{"formula": "KFe2OF5", "sg": "P4/mmm, No. 123", "xc": "r²SCAN+U, by a search for non-collinear orders", "M_tot (noncollinear) [μB per formula unit]": 0.00}
{"formula": "copper nickel tin sulfide (Cu2NiSnS4)", "sg": "Fmm2, No. 42", "case": "double counting: fixed, bands: r2scan, kelvin: 600", "xc": "r²SCAN+DMFT at 600 K with a fixed double counting", "spectral weight on magnetic ions normalised to the total at the poorer edge of the DMFT energy gap, assigned 0 if there is no gap or a broad band sets it [%]": 0.00}
{"formula": "YAuRu2O6", "sg": "P-3", "xc": "r2SCAN", "remark": "the magnetic order is undecided", "magnetic moment [μ_B/atom]": 0.0}
{"formula": "Pt3AlO2", "sg": "P3m1", "xc": "r2SCAN", "ρ [g/cm^3]": 14.83, "ΔE vs. competing phases [meV/atom]": 41, "cohesive energy per atom [eV/atom]": 5.81, "DOS(E_F) [per eV per atom]": 0.69}
{"formula": "SrSnGeO5", "sg": "Pbam, No. 55", "xc": "r2SCAN", "heat of formation [eV/atom]": -2.2}
{"formula": "aluminum nitride (AlN)", "sg": "Pa-3, No. 205", "xc": "DD-r²SCANH", "calculated energy band gap [eV]": 4.2, "lab value": "AlN (hexagonal, P63mc): band gap 5.9 eV (293 K)"}
{"formula": "BeMoN2", "sg": "R3m, No. 160", "xc": "r2SCAN", "ρ [g/cm^3]": 6.28, "ΔE vs. competing phases [meV/atom]": -76, "cohesive energy per atom [eV/atom]": 5.66}
{"formula": "KNb4O5F", "sg": "P4/mmm", "xc": "r2SCAN", "ρ [g/cm^3]": 5.83, "ΔE vs. competing phases [meV/atom]": -21, "cohesive energy per atom [eV/atom]": 6.33, "DOS(E_F) [per eV per atom]": 0.18}